HSE predicts that the cesium indium tin bromide CsInSnBr₄ (I4mm, No. 107) has a theoretical electronic band gap of 1.6 eV.